Task: estimate the DFT-PBEsol result for InGaAlSb3 (Imm2) (-1% isotropic strain within the (100) plane).
Answer: atomic volume 30.3 Å^3/atom

Task: estimate the SevenNet-0+D3(BJ) (machine-learned potential) result for Bi4Sb2Te5Se (P3m1) (+1% isotropic strain within the (0001) plane).
Answer: atomic volume 32.4 Å^3/atom